First-principles data

According to HSE06-D3(BJ)//r²SCAN+rVV10, tricarbonyl(trimethylenemethane)ruthenium adsorbed on a full inhibitor layer of benzoic acid (bound by PhCOOH + NH2* → C7H5O2* + NH3; 4.3 per nm²), less one molecule per cell, on amorphous Si₃N₄, surface groups: 4.3 NH₂/nm² + 4.3 NH/nm² (1.16 nm² periodic slab model) (remark: not checked against measurements; one patch of a glass that a learned potential made; the slab has a lower form) has a molecular adsorption energy (negative if bound) of -0.61 eV.
At the optB88-vdW//r²SCAN+rVV10 level, dicarbonyl(methylcyclopentadienyl)(nitrosyl)molybdenum adsorbed on AlN(0001) with 75% of the surface Al atoms bearing NH₂ and 25% bearing NH₃ (1.00 nm² periodic slab model) (remark: not checked against measurements; the polar slab has an unscreened field) shows a molecular adsorption energy (negative if bound) of -0.83 eV.
According to rev-vdW-DF2//r²SCAN+rVV10, MoO2Cl2 adsorbed on a full inhibitor layer of ethanol (bound by EtOH → C2H5O* + ½ H2; 4.2 per nm²) on clean Pt(111) (1.67 nm² periodic slab model) (remark: not checked against measurements; the reference layer relaxed to a lower form) has a molecular adsorption energy (negative if bound) of -0.36 eV.
At the rev-vdW-DF2//r²SCAN+rVV10 level, tricarbonyl(trimethylenemethane)ruthenium adsorbed on a full inhibitor layer of butylamine (bound by BuNH2 → C4H10N* + ½ H2; 2.5 per nm²) on bare Ru(0001) (1.57 nm² cell) (remark: not checked against measurements; it binds more strongly between the inhibitors) shows a molecular adsorption energy (negative if bound) of -0.53 eV.